low-cristobalite SiO2(101) carrying 4.9 single silanol (≡Si–OH) sites per nm², etch step (*O)2ZrF2 + HF(g) + H2O(g) → (*O)ZrF3···*OH + H2O(g) (HF adding across the Zr-O back bond, with H2O as the proton's relay; once the site has reacted with 1 HF; Zr in place of the reacting Si atom; the site also has a dative bond to *OH), A_cell = 1.63 nm²
functional: HSE06-D3(BJ)//r2SCAN+rVV10
lowest unoccupied level of the slab (after the step, with any gaseous product gone, relative to vacuum): -1.77 eV